When trigonal ordered GaAs0.5Sb0.5 (P3m1, trigonal) is calculated with PBE, the computed band-gap energy is 0.00 eV. Experiment gives GaAs0.5Sb0.5 (alloy, F-43m) a band gap of 0.81 eV.